Simulation summary

formula & space group & case & method & remark & result \\
\hline
Ge5S7Se3 & P3m1 & Cl substituting for S (site 6 of 7), 14.3% Cl & LDA & - & near-Fermi-level density of states (DOS, window half-width ≈ 0.4 eV) 0.252 states/eV per atom \\
TiTaCo3Al3 & P-4m2 & neutral Al-on-Ti antisite, 32-atom cell & PBEsol & - & near-Fermi-level density of states (DOS, window half-width ≈ 0.4 eV) 0.979 states/eV per atom \\
A15-type GeV$_{3}$ & - & - & PBEsol & doubtful & near-Fermi-level density of states (DOS, window half-width ≈ 0.4 eV) 1.144 states/eV per atom \\
AuCuSb & No. 25 & - & PBE & - & near-Fermi-level density of states (DOS, window half-width ≈ 0.4 eV) 0.320 states/eV per atom \\
CGeSi$_{2}$ & No. 8 & neutral germanium antisite on the silicon site (Ge$_{Si}$) (site 4 of 6), simulation box of 36 atoms & RPBE & - & near-Fermi-level density of states (DOS, window half-width ≈ 0.4 eV) 0.185 states/eV per atom \\
MoS$_{8}$TaW$_{2}$ & No. 25 & bismuth substituting for tungsten (Bi$_{W}$) (site 1 of 2), 1/4 substitution & PBE & - & near-Fermi-level density of states (DOS, window half-width ≈ 0.4 eV) 0.190 states/eV per atom \\
Ga3Al3N5As & Cm & Zn substituting for Ga (site 3 of 3), 11.1% Zn & PBE & doubtful & near-Fermi-level density of states (DOS, window half-width ≈ 0.4 eV) 0.024 states/eV per atom \\
half-Heusler BiCuMg & - & - & PBE & - & near-Fermi-level density of states (DOS, window half-width ≈ 0.4 eV) 0.180 states/eV per atom \\
Ge$_{6}$Si$_{3}$Sn & No. 160 & bismuth substituting for germanium (Bi$_{Ge}$) (site 3 of 6), 1/18 substitution & GFN1-xTB (tight binding) & - & near-Fermi-level density of states (DOS, window half-width ≈ 0.4 eV) 0.169 states/eV per atom \\
AgS$_{3}$Ta & No. 63 & - & r2SCAN & - & near-Fermi-level density of states (DOS, window half-width ≈ 0.4 eV) 0.039 states/eV per atom \\
CoPd$_{2}$RuSi$_{8}$ & No. 10 & neutral cobalt antisite on the palladium site (Co$_{Pd}$) (site 1 of 2), simulation box of 24 atoms & LDA & - & near-Fermi-level density of states (DOS, window half-width ≈ 0.4 eV) 0.326 states/eV per atom \\
Cu2Sb-type AlGeMn & - & neutral aluminum antisite on the manganese site (Al$_{Mn}$), simulation box of 24 atoms & PBEsol & - & near-Fermi-level density of states (DOS, window half-width ≈ 0.4 eV) 0.533 states/eV per atom; spin polarization near E$_{F}$ -32.83 %; net spin magnetisation per cell 11.51 Bohr magnetons; maximum local spin moment 2.033 Bohr magnetons \\
BiCuOTe & No. 129 & nitrogen substituting for oxygen (N$_{O}$), 25% N doping & PBEsol & - & near-Fermi-level density of states (DOS, window half-width ≈ 0.4 eV) 0.223 states/eV per atom \\
GaInSc$_{4}$ & No. 187 & - & PBEsol & doubtful & near-Fermi-level density of states (DOS, window half-width ≈ 0.4 eV) 1.090 states/eV per atom \\
Al$_{3}$AuCo & No. 156 & neutral aluminum vacancy (V$_{Al}$) (11-fold site), simulation box of 30 atoms & LDA & - & near-Fermi-level density of states (DOS, window half-width ≈ 0.4 eV) 0.367 states/eV per atom \\
Ag$_{8}$F$_{3}$O & No. 164 & - & BLYP & - & near-Fermi-level density of states (DOS, window half-width ≈ 0.4 eV) 0.155 states/eV per atom; Ag$_{2}$F–Ag$_{2}$O mixing energy (P$\bar{3}$m1 endmembers as reference) -12.05 meV atom⁻¹ \\
WHf3Se8 & Pmm2 & - & PBE+D3(BJ) & - & near-Fermi-level density of states (DOS, window half-width ≈ 0.4 eV) 0.417 states/eV per atom \\
C15 Pt$_{2}$Sr & - & - & revTPSS & - & near-Fermi-level density of states (DOS, window half-width ≈ 0.4 eV) 0.565 states/eV per atom \\
Pd4Ni2SnGe2 & Pm & - & PBEsol & - & near-Fermi-level density of states (DOS, window half-width ≈ 0.4 eV) 0.298 states/eV per atom \\
NbS$_{4}$W & No. 187 & neutral niobium vacancy (V$_{Nb}$), simulation box of 24 atoms & r2SCAN & - & near-Fermi-level density of states (DOS, window half-width ≈ 0.4 eV) 0.267 states/eV per atom \\
Li4CuFeCl8 & C2/m & Zn-on-Li substitution (site 2 of 2), substituted fraction x = 1/8 & r2SCAN & - & near-Fermi-level density of states (DOS, window half-width ≈ 0.4 eV) 0.116 states/eV per atom; spin polarization near E$_{F}$ -96.05 %; net spin magnetisation per cell 9 Bohr magnetons; maximum local spin moment 3.555 Bohr magnetons \\
CCrNW & No. 25 & - & PBEsol & - & near-Fermi-level density of states (DOS, window half-width ≈ 0.4 eV) 0.376 states/eV per atom; Hill-averaged shear modulus G$_{H}$ 260.0 GPa; Young's modulus (Voigt–Reuss–Hill average) 636.5 GPa; Poisson's ratio (Hill) 0.224 \\
Nb$_{4}$Se$_{7}$Te & No. 156 & neutral selenium vacancy (V$_{Se}$) (site 5 of 7), simulation box of 36 atoms & PBE+D3(BJ) & doubtful & near-Fermi-level density of states (DOS, window half-width ≈ 0.4 eV) 0.708 states/eV per atom \\
Ti3O5 & Cmcm & - & PBEsol & - & near-Fermi-level density of states (DOS, window half-width ≈ 0.4 eV) 0.573 states/eV per atom; spin polarization near E$_{F}$ 34.48 %; maximum local spin moment 0.488 Bohr magnetons \\
NbO$_{4}$Ti & No. 119 & hafnium substituting for titanium (Hf$_{Ti}$), 1/5 substitution & PBEsol & doubtful & near-Fermi-level density of states (DOS, window half-width ≈ 0.4 eV) 0.478 states/eV per atom; spin polarization near E$_{F}$ 44.38 % \\
Al$_{4}$CuPt & No. 97 & neutral copper antisite on the aluminum site (Cu$_{Al}$), simulation box of 24 atoms & PBE & - & near-Fermi-level density of states (DOS, window half-width ≈ 0.4 eV) 0.387 states/eV per atom \\
CSWZr & No. 187 & neutral oxygen interstitial (O$_{i}$), simulation box of 32 atoms & PBE & - & near-Fermi-level density of states (DOS, window half-width ≈ 0.4 eV) 0.372 states/eV per atom \\
Al$_{4}$PrY & No. 216 & - & PBE & - & near-Fermi-level density of states (DOS, window half-width ≈ 0.4 eV) 1.391 states/eV per atom; spin polarization near E$_{F}$ 59.63 %; maximum local spin moment 2.031 Bohr magnetons \\
AlAsGaN & No. 160 & - & LDA & - & near-Fermi-level density of states (DOS, window half-width ≈ 0.4 eV) 0.145 states/eV per atom \\
RuSc & No. 166 & (111) biaxial strain, ε$_{∥}$ = +2% & revPBE & - & near-Fermi-level density of states (DOS, window half-width ≈ 0.4 eV) 0.819 states/eV per atom \\
TaTe$_{2}$ & No. 194 & - & LDA & - & near-Fermi-level density of states (DOS, window half-width ≈ 0.4 eV) 0.671 states/eV per atom \\
Te & No. 221 & - & PBE & - & near-Fermi-level density of states (DOS, window half-width ≈ 0.4 eV) 0.604 states/eV per atom \\